Within r²SCAN+rVV10, Ge-doped brookite TiO2 (6 Ge on Ti sites per 8 f.u.) (one quasi-random cell, stress-free, space group Pc) (remark: not checked against measurements; the brookite cell's phonons weren't tested) is found to have an average length of the bonds to germanium of 1.891 Å, an effective co-ordination number of germanium of 6, an average length of the bonds to titanium of 1.940 Å and an effective co-ordination number of titanium of 5.9. Within r²SCAN+rVV10, an α-PbO2-type TiO2 supercell (8 formula units) containing 3 Ge on the Ti sublattice (SQS, no configurational averaging, zero stress, space group: P1) (remark: not checked against measurements; the α-PbO2-type cell's phonons weren't tested) is found to have an average length of the bonds to germanium of 1.903 Å, an effective co-ordination number of germanium of 5.9, an average length of the bonds to titanium of 1.939 Å and an effective co-ordination number of titanium of 5.7.